Compound	Space group	Theory	Remark	Maximum zone-center phonon frequency (no LO-TO splitting) [1/cm]
half-Heusler BiCoHf	F-43m, no. 216	DFT (PBEsol)	without LO-TO splitting	222
Br2Cl4CsInMg	C2, no. 5	r2SCAN meta-GGA	without LO-TO splitting	301